Simulation summary

Formula & Symmetry & Case & Functional & Remark & Result \\
\hline
the gas-phase dissociative ionization e⁻ + HfMe2 → HfMe + CH3⁺ + 2 e⁻ & - & - & CCSD(T)//ωB97X-D3(BJ) & not checked against measurements; the spin-orbit correction may lower a closed shell slightly too much & thermochemical threshold energy at 0 K 12.85 eV \\
H segregant at the O-terminated Mo(110)/SiO2(0001) coincidence interface (SiO2 as α-quartz) & - & 1.19 nm² of interface per solute atom, surface cell ratio 17:6, relative rotation 4.7°, residual SiO2 strain -0.9% / -4.3% & r2SCAN meta-GGA & this method missed its lab check; an idealized interface, with no sites tried inside the SiO2; the partner has distorted; the conductor would break within itself first; the fracture surfaces are metastable; the bare oxygen-rich face may have a lower form & Rice-Wang change in the work of separation per solute atom (negative if embrittling) (solute on the Mo fracture surface) -0.45 eV; change in the work of separation per area (solute on the Mo fracture surface) -0.06 J/m² \\
bare Mo(110) & - & ordered monolayer of the carboxylic acid C3H6O2 (R-COOH → RCOO* + ½ H2, R = ethyl) & optB88-vdW on rev-vdW-DF2 geometries & not checked against measurements; a small difference, which magnifies errors; at one density or more, a carboxylate has bent over, and binds through its carbon too & reaction energy per added molecule (on going from 3.58 to 4.09 per nm², negative if favourable) -2.3 eV; reaction energy per added molecule (on going from 4.09 to 4.77 per nm², negative if favourable) -2.5 eV \\
NH3 adsorbed on silicon (100)-(2×1) terminated with one F per dimer atom & - & molecularly adsorbed at 0.85 per nm² & HSE06-D3//r2SCAN+rVV10 & not checked against measurements & adsorption energy (negative if bound) -0.53 eV \\
Au(100) surface carrying 17.8 adsorbed bromine atoms per nm², with no termination before adsorption & - & reaction 1/2 Br2(g) → Br(surface), periodic surface cell, 1.34 nm² in area & RPBE//r2SCAN+rVV10 & r2SCAN+rVV10 missed its lab check; a rebuilt layer, which a real surface needn't reach & mean reaction energy (from zero up to this coverage) -0.21 eV; mean reaction energy (from 11.9 per nm² up to this coverage) 0.14 eV \\
aqueous conversion of H4P2O7 (singlet, closed by a hydrogen bond from an acidic OH to another of its oxygens, protonated at phosphoryl O ×4) to H4P2O7 (singlet, protonated at phosphoryl O ×4) & - & ligand, in any protonation state: pyrophosphate & PBE0-D3(BJ)/SMD//B3LYP-D4 with no outer waters & not checked against measurements & standard Gibbs energy change at 25 °C 2.0 kJ/mol \\
1T-HfS2 & #164 & substitutional Nb on the Hf site (NbHf) & DD-RSH-CAM & - & distance from the Nb atom to its nearest neighbour, S (charge +1) 2.45 Å; displacement of the Nb atom from the lattice site (charge +1) 0.02 Å; distance from the Nb atom to its nearest neighbour, S (charge 0) 2.46 Å; displacement of the Nb atom from the lattice site (charge 0) 0.01 Å; distance from the Nb atom to its nearest neighbour, S (charge -1) 2.52 Å; displacement of the Nb atom from the lattice site (charge -1) 0.00 Å \\
Al & #225 & Mo on Al's site at the coherent twin boundary on (111) & r2SCAN (VASP) & - & relaxation volume (far from the fault) -2.5 Å³ \\
wurtzite GaN with Ca on 12.5% of the cation sites and Si on 12.5% of the cation sites & - & stress-free, one quasi-random Ga36Ca6Si6N48 cell, lowest unconstrained path found for polarization reversal in 48 formula units & DFT (PBEsol) & not checked against measurements & switching barrier 83.8 meV per formula unit \\
a-In-Zn-O (In:Zn = 1:3) containing an H_i defect & - & 153-atom model no. 6, EF = E_CBM, chemical potential from ½H2 & HSE06 (relaxed in HSE06) & a learned potential made the glass; the activation energy is too high, to judge by measurements & lowest formation energy plus long-range migration barrier (charge +1) 0.09 eV \\
a-HfO2 with a surface OH coverage of 6.7 per nm² & - & MoCl5 adsorbed on a full inhibitor layer of acetic acid (bound by AcOH + OH* → C2H3O2* + H2O; 6.7 per nm²), less one molecule per cell,, 1.19 nm² of surface per supercell & transition-state theory on rev-vdW-DF2//r2SCAN+rVV10 & not checked against measurements; one patch of a glass that a learned potential made; with estimated vibrations & Arrhenius activation energy of molecular desorption (400 °C) 1.14 eV; log10 of the rate constant of molecular desorption in s⁻¹ (250 °C) 8.0; log10 of the rate constant of molecular desorption in s⁻¹ (400 °C) 10.5; log10 of the rate constant of molecular desorption in s⁻¹ (550 °C) 12.1 \\
La-substituted wurtzite GaN (33.3% cation-site substitution) & - & (0001) film, 0% biaxial strain, one Ga32La16N48 SQS & r2SCAN+rVV10 & this method missed its lab check & optical permittivity perpendicular to c 6.88; optical permittivity along c 6.86 \\
dissociation of adsorbed RhCl(CO) into adsorbed Rh(CO) and an adsorbed Cl atom on Si-terminated MnP-type RhSi(011) (axes b < a < c) & - & - & harmonic transition-state theory on optB88-vdW//rev-vdW-DF2 & the same calculation in rev-vdW-DF2 missed its lab check on barriers & log10 of the forward rate constant in s⁻¹ (200 °C) 9.6; log10 of the forward rate constant in s⁻¹ (300 °C) 10.1; log10 of the forward rate constant in s⁻¹ (400 °C) 10.5; log10 of the backward rate constant in s⁻¹ (300 °C, per site at unit coverages) 8.0 \\
substrate-free film of 4 cation layers cut parallel to (0001) from a wurtzite-type GaN crystal (P63mc) & - & (2×2) surface cell of 35 Å², F⁻ added to the positive face and H⁺ to the negative face, 3 of each & PBEsol on r2SCAN+rVV10 geometries & not checked against measurements; rough, as the bare film leaves this phase & energy change from the bare film (per pair of charges put on the faces, taking up HF, negative if favorable) -3.106 eV \\
Al7ScN8 & #8 & substitutional W on the Al site (WAl), atomically ordered alloy, substitution at the 2a Wyckoff site, 4 neighbouring N atoms, average site–N distance 1.91 Å, atoms exchanged with the pure elements & r2SCAN with HSE06 band edges & not checked against measurements & formation energy with Fermi level in mid gap 4.60 eV; most stable charge with Fermi level in mid gap 1 e \\
Nb on Mo's site beside N on S's site in free-standing monolayer 2H-MoS2 & - & - & r2SCAN+rVV10 & a lower bound, as the guest's own compounds aren't counted; not checked against measurements & formation energy when neutral (Mo-rich, with Nb from bcc Nb and N from N2 gas) -0.30 eV; formation energy when neutral (S-rich, with Nb from bcc Nb and N from N2 gas) -1.69 eV \\
t-phase (P42/nmc) HfO2 with La and Gd dopants on 3.12% and 3.12% of the cation sites and compensating vacancies on 1.56% of the O sublattice & - & fully relaxed, single Hf30LaGdO63 SQS & DFT-LDA & the same calculation in r2SCAN+rVV10 missed its lab check; the tetragonal cell is distorted, and is tetragonal only on average & mean static permittivity (at fixed strain) 28.1; lowest principal static permittivity (at fixed strain) 22.0; middle principal static permittivity (at fixed strain) 29.9; highest principal static permittivity (at fixed strain) 32.4 \\
tetragonal GeO2 & - & Ge vacancy defect (VGe), 0 charge state, spin-1, near-Cs symmetry & PBEsol on HSE06 geometries & a lower, rearranged state exists; the state is in doubt; the ground state is unsure & net spin on all the Ge atoms 0.04 electrons; net spin on all the O atoms 1.97 electrons \\
free-standing Hf0.5Zr0.5O2 slab (parent phase: monoclinic P21/c, orientation: (100), cation layers: 6) & - & Hf/Zr alternating plane by plane, lateral cell relaxed, areas of the unrelaxed cut, unpassivated & one-shot HSE06 on r2SCAN+rVV10 orbitals and geometries & this method missed its lab check; the k-mesh can miss a band edge & ionisation energy (from the bulk band edge, mean of both faces) 8.57 eV \\
otherwise adsorbate-free Si0.5Ge0.5(001) 2×1 surface, epitaxially strained to Si (−2.0%) & - & reaction GeH2* → GeH* + H* (decomposition of an adsorbed fragment; the group's H moves to a surface Ge atom that is bonded to its site) bridging neighbouring atoms of two dimers in one row (Si and Si), slab model with a 2.36 nm² lateral cell & RPBE//r2SCAN+rVV10 & r2SCAN+rVV10 missed its lab check on barriers; a state with two lone dangling bonds may have a lower, spin-polarized form; one random arrangement of the alloy; other bonds change too & reverse barrier 0.95 eV \\
Pb2ZrTiO6 & R3m & interstitial Ta & DD-RSH-CAM & a lower state may be missing; the guest may have taken a host atom's site; an unsure finite-size correction; this method missed its lab check on levels & emission width at 300 K (hole capture at charge +4) 0.56 eV \\
gaseous SnMe3I & - & name: iodotrimethyltin & ωB97X-D3(BJ) & - & Sn-C distance (center to ligand) 2.123 Å; Sn-I distance 2.664 Å; C-Sn-C angle 113 degrees; C-Sn-I angle 106 degrees \\
monoclinic ZrO2 & #14 & substitutional Ge on the Zr site (GeZr), charge +1, spin 1/2, about C1 symmetry, nucleus: Zr with 7 O at 2.02 to 2.29 Å, 2.14 Å from the atom with the most spin & DD-PBE0 on HSE06 geometries & - & quadrupole coupling eQVzz/h of ⁹¹Zr -23.6 MHz; net spin on the atom (in its Voronoi cell) -0.014 electrons \\
O3 adsorbed on θ-TaN(0001) whose next N layer is fully replaced by NH & - & molecularly adsorbed at 1.12 per nm² & r2SCAN+rVV10 & an idealized termination; at best metastable, as a reacted form is lower in r2SCAN+rVV10 & net Bader charge on the adsorbate -0.66 e; work function change on adsorption 1.79 eV \\
SiO2 on Si(001) (model 2) & - & O vacancy (charge 0; 1.4 Å into the amorphous SiO2 from the interface; nearest its centre are Si at 1.1 Å, Si at 1.4 Å and O at 2.2 Å) in a stack & PBEsol on HSE06 geometries & atoms' shifts narrowly missed their lab check; one small model of the interface & initial-state Si 2p binding-energy shift caused by the defect (one atom 1.1 Å from the defect's centre) -0.07 eV; initial-state Si 2p binding-energy shift caused by the defect (one atom 1.4 Å from the defect's centre) -0.24 eV; initial-state O 1s binding-energy shift caused by the defect (one atom 2.2 Å from the defect's centre, the lower in value of 2 sorts there) 0.01 eV; initial-state O 1s binding-energy shift caused by the defect (one atom 2.2 Å from the defect's centre, the higher in value of 2 sorts there) 0.13 eV; initial-state O 1s binding-energy shift caused by the defect (one atom 2.4 Å from the defect's centre) 0.07 eV; initial-state O 1s binding-energy shift caused by the defect (one atom 2.5 Å from the defect's centre) 0.02 eV \\
IrAl & Pm-3m & W on Ir's site at the antiphase boundary on (110), with a shift of 1/2[1-11], after sliding sideways from the ideal structure & r2SCAN meta-GGA & this method probably overstates the magnetism & Bader charge of W (on the site nearest the fault plane) -0.83 e; distance from W to its nearest atom (on the site nearest the fault plane) 2.61 Å; Bader charge of W (far from the fault) -2.15 e; distance from W to its nearest atom (far from the fault) 2.573 Å; relaxation volume (far from the fault) 2.3 Å³ \\
amorphous In-Ga-Zn oxide (In:Ga:Zn = 2:1:2) & - & Ga atom (with a share of the trapped electrons; neighbours O at 1.88, 1.90 and 1.92 Å; nearest metal In at 2.59 Å; 2.57 Å from the defect) at an O vacancy holding one H (charge -1; as H on metal; the missing O was bonded to 2 Ga and 1 Zn; nearest metals Zn at 1.7 Å, Ga at 1.8 Å, Ga at 2.6 Å, Zn at 2.9 Å and In at 3.2 Å) & LAK ΔSCF on r2SCAN geometries & not checked against measurements; a learned potential made the glass; it may ionize in a larger cell; metals trap two of the electrons, and in HSE06 such forms are almost never as stable as charge +1; includes a lasting rearrangement of the glass; without the cell's charged background, about 0.2 eV higher per unit of positive charge & core-level Ga 2p binding-energy shift (relative to its element's mean in the defect-free film) -0.49 eV \\
amorphous HfF4 (a-HfF4) & - & reaction Hf* + pyridine(g) → Hf(py)* (py = pyridine) at a top Hf atom (originally bonded to 6 F), periodic surface cell, 1.39 nm² in area & ωB97M-V//r2SCAN+rVV10 & not checked against measurements; one site of one small amorphous model & reaction energy of the ligand's uptake -1.84 eV \\
A-type La2O3 & - & Ti interstitial (Ti_{i}) & DD-RSH-CAM & - & distance from the Ti atom to its nearest neighbour, O (charge +4) 1.76 Å; distance from the Ti atom to its nearest neighbour, O (charge +2) 2.23 Å; distance from the Ti atom to its nearest neighbour, O (charge +1) 2.29 Å; distance from the Ti atom to its nearest neighbour, O (charge 0) 2.26 Å; distance from the Ti atom to its nearest neighbour, O (charge -1) 2.23 Å; distance from the Ti atom to its nearest neighbour, O (charge -2) 2.11 Å \\
gaseous ReF6 & - & name: rhenium hexafluoride & ωB97X-D3(BJ) & - & zero-point energy 0.364 eV; lowest harmonic wavenumber 103 cm-1; highest harmonic wavenumber 783 cm-1 \\
reaction 9 Cu(P(CH3)3)Cp(g) + 13 [Al(CH3)2Cl]2(g) → Cu9Al4(s) + 9 AlCp(g) + 13 Al(CH3)Cl2(g) + 9 P(CH3)3(g) + 39 CH3(g) & - & - & optB88-vdW//rev-vdW-DF2 & this method missed its lab check, putting depositions too far uphill & electronic reaction energy 89.49 eV; reaction free energy with each gas at 1 bar (200 °C) 51.36 eV; reaction free energy with each gas at 1 bar (300 °C) 44.47 eV; reaction free energy with each gas at 1 bar (400 °C) 37.70 eV \\
amorphous InGaZnO4 cooled from the melt at 3 K/ps & - & O atom (bonded to 1 In, 1 Ga and 1 Zn at 1.83 to 2.10 Å), non-defective cell, melt-quench realization 8 & r2SCAN meta-GGA & such values missed their lab check; a learned potential made the glass & quadrupole coupling C_Q of ¹⁷O 5.46 MHz; field-gradient asymmetry η 0.44 \\